Calculated properties

Task: estimate the PBE result for the (100) surface of GeAs [I4mm, tetragonal] (16.8 Å slab).
Answer: mean distance to the nearest neighbour 2.521 Å, distance between the film's outermost nuclei 14.78 Å and shortest distance between two atoms 2.511 Å

Q: What does PET-MAD-S 1.6 (machine-learned potential) give for Hg₂SSe [P3m1, trigonal]?
A: The lowest optical phonon at the zone centre (negative if imaginary) is 24.36 cm⁻¹.

Q: What does PBEsol give for a neutral Ge_Si center in Ru₄GeSi₃ [R3, rhombohedral] (cell size N_atoms = 32)?
A: The mean outward shift of the defect site's first shell of neighbours is 0.020 Å and the largest shift of a host atom is 0.053 Å.

Q: What does PBEsol give for B2 CoFe [Pm-3m]?
A: The magnetic moment is 2.2 μB per atom.
Measurements on it find a saturation moment per atom of 2.5 μB (0 K).